Computed values

CdSiP2 (I-42d); DFT-PBEsol; formation energy per atom -0.2 eV per atom; vs lab value: formation enthalpy -108.8 kJ/mol
NbAl₅ (R3̄c, No. 167); AM05 (remark: doubtful: it includes the strain energy of another functional's geometry); formation energy per atom -0.2 eV per atom